DFT results

According to DFT-PBE, Cs2Sn2Br3I3 in Pmmm (+1.5% biaxial strain in the (001) plane) has a longest center-to-vertex distance in the Cs coordination polyhedron of 4.533 Å and a lattice strain perpendicular to the (001) planes of -0.434 %.